Simulation summary

- melt-quenched amorphous InGaZnO$_{4}$ (quench rate 270 K/ps), Ga atom (bonded to 4 O; 3.52 Å from the defect) at interstitial H (charge -1; as H on metal; nearest metals In at 1.8 Å, In at 2.8 Å, Zn at 3.1 Å, Ga at 3.1 Å and Zn at 3.3 Å): r²SCAN (remark: such values missed their lab check; a learned potential made the glass; usually not the lowest form at this charge; the sign means little, as η is near 1) gallium-71 quadrupolar coupling C_Q 15.6 MHz, electric field gradient asymmetry parameter 0.97